Computed values

At the r2SCAN level, Sr3ZrHfTiO9 [Amm2] (+1.5% biaxial strain in the (100) plane, other dimensions held) shows a ⟨dNN⟩ of 2.148 Å, a smallest first-neighbour distance of titanium of 1.958 Å and a distance from titanium to the furthest atom in its first coordination sphere of 2.032 Å.

According to PBEsol, Mn₂CoNi [Pmmm, no. 47] ((001) biaxial strain, ε∥ = -1.5%, ε⊥ = 0) has a ⟨dNN⟩ of 2.415 Å, a smallest first-neighbour distance of nickel of 2.416 Å and a distance from nickel to the furthest atom in its first coordination sphere of 2.454 Å.

According to PBE, La₂SbF₂Cl [P4mm, no. 99] (at the lattice parameters of La₂AsF₂Cl) has a ⟨dNN⟩ of 2.685 Å and an average of the 5 shortest interatomic distances from the Sb site of 3.121 Å.

At the PBE level, NiAs-type MoN ([0001] axis strained by +2.4%, remaining dimensions unchanged) shows a ⟨dNN⟩ of 2.198 Å, a smallest first-neighbour distance of molybdenum of 2.198 Å and a distance from molybdenum to the furthest atom in its first coordination sphere of 2.198 Å.

At the PBEsol level, NbNi₄Sn [F-43m, no. 216] (at the lattice parameters of ZrNi₄Sn) shows a ⟨dNN⟩ of 2.545 Å and an average of the 16 shortest interatomic distances from the Nb site of 2.864 Å.

At the PBEsol level, RbYCdN₂ [P222, no. 16] ((100) biaxial strain, ε∥ = +2.4%, ε⊥ = 0) shows a ⟨dNN⟩ of 2.503 Å, a smallest first-neighbour distance of cadmium of 2.384 Å and a distance from cadmium to the furthest atom in its first coordination sphere of 2.385 Å.

At the PBEsol level, Ru₄GeSi₃ [R3, no. 146] ((0001) biaxial strain, ε∥ = +1.5%, ε⊥ = 0) shows a ⟨dNN⟩ of 2.410 Å, a smallest first-neighbour distance of silicon of 2.405 Å and a distance from silicon to the furthest atom in its first coordination sphere of 2.990 Å.

At the r2SCAN level, BaCaZr₂O₆ [P4/mmm, no. 123] (at the lattice parameters of BaSrZr₂O₆) shows a ⟨dNN⟩ of 2.247 Å and an average of the 12 shortest interatomic distances from the Ca site of 2.913 Å.